Simulation summary

Crystal, Case, Theory, Remark, E_CBM - E(+/-) [eV], E(+/-) - E_VBM [eV]
O-site N dopant in a-InGaZnO4 (3 K/ps quench), "O site coordinated by one Ga (1.85 Å), two Zn (1.97, 2.14 Å) and one In (2.21 Å) in the pristine host", DD-PBE0, "a learned potential made the glass; not checked against measurements, and a related check on crystals missed; one site in one model; includes a lasting rearrangement of the glass", 1.47, 2.00